Calculated properties

Calculations on a Ga-for-Al substitution neighboring a La-for-Al substitution in alpha-aluminium oxide [#167] (charge +1, spin 1/2, about C1 symmetry, nucleus: La with 10 O at 2.14 to 3.04 Å, part of the defect, 4.16 Å from the atom with the most spin) with HSE06 hybrid DFT (remark: the isotropic part lacks core polarization) yield a ¹³⁹La Fermi contact hyperfine coupling of 34.4 MHz and a ¹³⁹La dipolar hyperfine term A_dip (A∥ = A_iso + 2A_dip) of 39.9 MHz.

With transition-state theory on RPBE//r2SCAN+rVV10, we obtain for the reaction O-H* + InCl3 → O-InCl2* + HCl (first ligand exchange) on hydroxylated bixbyite In2O3(111) surface with a bridging OH density of 3.4 nm⁻² (1.78 nm² supercell) (remark: r2SCAN+rVV10 missed its lab check on barriers; a barrierless path may exist; a higher saddle may lie on the way; the products lie above the transition state; the saddle may be that of another motion) a log10[k(100 °C)/s⁻¹], starting from the adsorbed state of -4.4, a log10[k(200 °C)/s⁻¹], starting from the adsorbed state of -0.6, a log10[k(300 °C)/s⁻¹], starting from the adsorbed state of 1.8 and a log10[k(400 °C)/s⁻¹], starting from the adsorbed state of 3.6.

Calculations on the reaction Si-H + HBr → Si-Br + H2 of one molecule with one Si-H bond in Si40C44H60 model of a-SiC:H at 42 at% H (at one 1.49 Å bond picked as typical, with the attacked Si bonded to 2 H and 2 C, and the leaving H to 1 Si, before the molecule comes) with r2SCAN+rVV10 (remark: the glass is a bond-switching model) yield a net charge on the attacked Si by Bader partitioning of 2.69 e and a QTAIM charge of the leaving H atom of -0.68 e.

Calculations on an O atom (bonded to 5 Zn; 3.61 Å from the defect) at interstitial H (charge +1; as a hydroxyl; nearest metals Zn at 2.4 Å, Zn at 2.5 Å, In at 2.7 Å, In at 2.7 Å and Zn at 3.0 Å) in amorphous indium-zinc oxide (1:2 In:Zn) with LAK on r2SCAN geometries (remark: such values missed their lab check; a learned potential made the glass) yield a ¹⁷O C_Q of 2.87 MHz.

Calculations on an O atom (bonded to 1 Ga and 2 Zn; 3.45 Å from the defect) at an O vacancy (charge +2; the missing O was bonded to 2 Ga and 2 Zn; nearest metals Ga at 2.1 Å, Ga at 2.3 Å, Zn at 2.4 Å, Zn at 2.7 Å and Ga at 3.6 Å) in amorphous gallium-zinc oxide (2:1 Ga:Zn) with LAK on r2SCAN geometries (remark: such values missed their lab check; a learned potential made the glass) yield a ¹⁷O C_Q of 4.68 MHz.

Calculations on W substituting for Al at the Σ9 (221)[1-10] symmetric tilt grain boundary in CsCl-type RuAl (one impurity atom per 0.80 nm²) with GGA-PBEsol (remark: not checked against measurements) yield a segregation energy at the most stable site, relative to a substitutional site in bulk RuAl (negative = favorable segregation) of 0.33 eV.

Calculations on one Ar atom in As2Se3 glass (lowest-energy site in one cell, centered 3.25 Å from the nearest atom of the pristine glass, shortest contact Ar–Se 3.57 Å) with r2SCAN+rVV10 (remark: not checked against measurements; a learned potential made the glass) yield a binding energy of the dissolved species in the host (free gas as zero, negative if bound) of -0.17 eV and a zero-point energy (ZPE) contribution to the energy of solution of 0.01 eV.

With transition-state theory on RPBE//r2SCAN+rVV10, we obtain for the reaction Cl* + H* → HCl(g) (recombinative desorption) at neighbouring atoms of two dimers in one row (Ge-Cl and Ge-H) on otherwise clean Ge(001)-2×1 having one P atom as dimer partner of the first atom (2.56 nm² supercell) (remark: r2SCAN+rVV10 missed its lab check on barriers) a log10(k/s⁻¹) at 300 °C of -0.4, a log10(k/s⁻¹) at 400 °C of 1.7 and a log10(k/s⁻¹) at 500 °C of 3.2.

With r2SCAN+rVV10, we obtain for a single Co adatom on Ti(0001) under 3% of biaxial tension (remark: not checked against measurements; the adatom is metastable, as it's lower once it enters or rearranges the surface; functionals disagree on its spin) an activation energy for adatom hopping along the easiest direction of 0.063 eV.

Calculations on decohesion between adjacent (110) planes in tetragonal stannic oxide [#136] (rutile-type) with r2SCAN meta-GGA (remark: this method missed its lab check; leaves out plastic flow and lattice trapping) yield a lowest mode-I Griffith critical stress intensity KG among all crack-front directions of 0.79 MPa m^0.5 and an ideally brittle (Griffith) mode I toughness, maximised over crack front orientation of 0.94 MPa m^0.5.

Calculations on the etch step (*Ge)SiI3 + HCl(g) → *GeH + SiI3Cl(g) (HCl breaking the last Si-Ge back bond) on Ge(111) with a monolayer of H (one on each outermost Ge atom) (cell area 1.25 nm²) with HSE06-D3(BJ)//r2SCAN+rVV10 (remark: its k-points omit Γ, so the gap may be too wide) yield a lowest unoccupied orbital energy ε_LUMO of the slab relative to E_vac (post-step, any volatile product removed) of -3.04 eV.

Calculations on an O atom (bonded to 4 In at 2.10 to 2.27 Å) in amorphous indium-gallium oxide (3:1 In:Ga) (quenched structure 8, no defects) with r2SCAN meta-GGA (remark: such values missed their lab check; a learned potential made the glass) yield a ¹⁷O C_Q of 2.07 MHz and an asymmetry ηQ of the quadrupole coupling tensor of 0.43.